DFT results

mBEEF gives a neutral missing Ge atom in a sheet of AlGeTe3 (40-atom cell) (remark: doubtful) a net spin moment of the cell of 1.998 μB.